{"formula": "gas-phase reaction Cu(OMe) → Cu + OMe", "xc": "a collision-limit estimate on ωB97M-V//PBE0-D3(BJ)", "remark": "not checked against measurements", "upper limit of log10 k∞ (k∞ in s⁻¹) at 200 °C": -10.9, "upper limit of log10 k∞ (k∞ in s⁻¹) at 300 °C": -6.2, "upper limit of log10 k∞ (k∞ in s⁻¹) at 400 °C": -3.0}
{"formula": "thermal ALD of CuAl2 on Al-terminated θ-CuAl2(001) from [CuCl]3, then Al(CH3)3", "case": "doses: 10 Pa for 2 s then 100 Pa for 10 s, with 5 s purges", "xc": "a mean-field microkinetic model on r²SCAN+rVV10//rev-vdW-DF2 (worse than guessing on published processes)", "remark": "this model missed its lab check; growth from the precursor alone may be false; saturation is unsure, as dense layers rebuild the surface; unlimited, CVD-like growth from an endless supply of gas, with solid C favoured; the amount may depend on the film's assumed reach; the co-reactant alone keeps depositing its own metal; may be a numerical spike", "net growth per cycle (GPC) of Al at 400 °C [atoms/nm²]": 100, "net growth per cycle (GPC) of Cu at 400 °C [atoms/nm²]": 52}
{"formula": "B on Si's site with added H near the interface of SiO2 on Si(001)", "case": "3.7 Å into the Si from interface 1", "xc": "r2SCAN", "remark": "one site in one model; the passivant doesn't stay bonded at the defect; its depth differs with its charge; not checked against measurements", "binding energy with respect to atomic H (positive = exothermic binding), q = -1 → -1 [eV]": 1.24}
{"formula": "β-Si3N4(0001) with surface densities of 6.0 nm⁻² for OH and 6.0 nm⁻² for NH", "case": "ordered monolayer of the aminosilane C12H29NSi (O-H* + R-SiMe2(NMe2) → O-SiMe2R* + HNMe2, R = octyl), 2 molecules per nm², 1 per cell", "xc": "rev-vdW-DF2", "remark": "this kind of calculation missed its lab check", "molecular layer thickness, taken as the vertical distance from the uncoated surface's top atom to the layer's top atom, H not counted [Å]": 6.3}
{"formula": "β-Ga2O3 (C2/m) with substitutional W_Ga at a concentration of 3.2×10²¹ cm⁻³ (8.33% of Ga sites)", "case": "periodic array of neutral dopants, site beside 6 O, at the undoped r2SCAN lattice, site symmetry m, no spin-orbit coupling", "xc": "r2SCAN", "remark": "not checked against measurements; dopant states pin the Fermi level, so the carrier count is an estimate", "shift of the valence band maximum on doping, referenced to the host atomic cores [eV]": -0.099, "spectral weight retained by the valence band edge [%]": 96, "W contribution to the valence band maximum [%]": 0.2, "VBM spin splitting (minority − majority) [eV]": 0.040, "doping-induced conduction band edge shift (aligned at the host cores) [eV]": 0.209, "Bloch character retained by the conduction band edge [%]": 72}
{"formula": "reaction TiBr* → Ti* + Br* on Si-terminated C54-TiSi2(111) precovered with 8.8 Si per nm²", "case": "1.36 nm² cell", "xc": "harmonic transition-state theory on RPBE//rev-vdW-DF2", "base-10 logarithm of the forward reaction rate constant in s⁻¹ at 200 °C": 1.4, "base-10 logarithm of the forward reaction rate constant in s⁻¹ at 300 °C": 3.2, "base-10 logarithm of the forward reaction rate constant in s⁻¹ at 400 °C": 4.5, "base-10 logarithm of the per-site reverse rate constant in s⁻¹ at 300 °C and unit coverages": 10.6}
{"formula": "first intermediate in the aqueous cleavage of the Si-O bond of Si(OH)3-OAl(OH)3⁻ (a cluster model of a silicate of Al) by HF2⁻", "case": "3 further explicit waters, etchant at 1 mol/L, associative path; at this point: adduct", "xc": "ωB97M-V/SMD//B3LYP-D4", "remark": "continuum solvation is poor at so high a charge", "WBI of the Si–O bond to the leaving group": 0.74, "intrinsic atomic orbital partial charge on the central silicon atom [e]": 1.89, "net atomic charge of the leaving O from IAO population analysis [e]": -1.08, "Wiberg bond index of the newly formed Si–F bond": 0.42}
{"formula": "Ti substituting for Ni at the Σ5 (310)[001] symmetric tilt grain boundary in CsCl-type NiAl", "case": "one solute atom per 0.78 nm²", "xc": "RPBE", "remark": "not checked against measurements", "Rice-Wang change in work of separation per solute atom, solute at its most stable site on either fracture surface (negative if embrittling) [eV]": 0.11}
{"formula": "gaseous MoCl5(NMe3)", "xc": "PBE0-D3(BJ)", "r_min(Mo–Cl), centre to ligand [Å]": 2.249, "longest Mo–Cl coordination distance at the Mo center [Å]": 2.321, "central-atom-to-ligand Mo-N distance [Å]": 2.451, "q_IAO of the central Mo [e]": 1.24, "Q_Bader of the central Mo [e]": 2.16}
{"formula": "the gas-phase dissociation WCl5(NH2) → WCl5 + NH2", "xc": "B2GP-PLYP-D3(BJ)//ωB97X-D3(BJ)", "remark": "not checked against measurements", "ΔE_diss(0 K) [eV]": 2.47}
{"formula": "amorphous SiO2 with 4.1 OH per nm², carrying the product of O-H* + Mo(C6H6)2 → O-Mo(C6H6)(C6H6·H)*", "case": "reaction Mo(C6H6)(C6H6·H)* + H2 → Mo(C6H6·H)(H2)* + C6H6 (with further changes of bonds, with the co-reactant's H-H bond parted), 1.45 nm² cell, gas at 10 Pa", "xc": "transition-state theory on rev-vdW-DF2//r²SCAN+rVV10", "remark": "not checked against measurements; a lower path may exist; from a constrained structure, not a true saddle; one patch of a glass that a learned potential made; the precursor's own reaction is doubtful; the slab has a lower form; with estimated vibrations", "decadic logarithm of the rate coefficient in s⁻¹ for reaction out of the adsorbed state at 250 °C": 0.0}
{"formula": "clean Rh(111) surface", "case": "surface Rh atom (bonded to 9 Rh, and to O of the adsorbate; 0.1 Å above the adsorbate-free surface's top heavy atom) beside intact adsorbed EtCOOH, coverage 1.01 per nm²", "xc": "r²SCAN+rVV10", "shortest Rh-Rh bond distance [Å]": 2.70, "largest bonded Rh–Rh distance [Å]": 2.71, "surface–adsorbate Rh–O bond length [Å]": 2.11}
{"formula": "gas-phase dissociative ionization e⁻ + Mn(MeCp) → Mn⁺ + MeCp + 2 e⁻", "xc": "PBE0-D3(BJ)//ωB97X-D3(BJ)", "remark": "not checked against measurements", "thermodynamic energy threshold E_thr at 0 K [eV]": 9.60}
{"formula": "gas-phase ion-pair formation e⁻ + Mo(NtBu)2(NMe2)2 → Mo(NtBu)(NMe2)2⁻ + NtBu⁺ (rearranged) + e⁻", "xc": "r²SCAN-D4//ωB97X-D3(BJ)", "remark": "not checked against measurements; the double hybrid and the other functionals disagree", "thermodynamic energy threshold E_thr at 0 K [eV]": 10.25}
{"formula": "clean (100)-oriented TiN surface", "case": "reaction Ru(dmbd)(CO)3 → Ru(CO)3* + dmbd* (Ru(dmbd)(CO)3 = tricarbonyl(2,3-dimethylbutadiene)ruthenium) at a full inhibitor layer of ethanol (bound by EtOH → C2H5O* + ½ H2; 6.7 per nm²), 1.78 nm² cell", "xc": "optB88-vdW//r²SCAN+rVV10", "remark": "not checked against measurements; from a constrained structure, not a true saddle", "transition-state energy relative to the separated reactants [eV]": 4.09, "activation barrier relative to the adsorbed state [eV]": 4.68, "change in transition-state energy on inhibition, inhibited minus uninhibited, most favourable site on each surface [eV]": 5.01}
{"formula": "isolated Cu adatom on Ta(110) whose top layer contains Ga at a fraction of 1/4", "xc": "r²SCAN+rVV10", "remark": "the added element's arrangement is assumed", "shortest interatomic distance to Ga at the equilibrium adsorption site (lowest in energy) [Å]": 2.40, "adatom height at the lowest-energy site, relative to the outermost atom of the clean surface [Å]": 1.52, "q_Bader at the most stable adsorption site [e]": -0.47, "magnitude of the Hirshfeld atomic spin population N↑ − N↓ of the adatom at the minimum-energy site [Bohr magnetons]": 0.00}